DFT results

With DFT (PBEsol), we obtain for RuCo2Si6 (P-3m1, trigonal) a volume of 13.2 Å3/atom.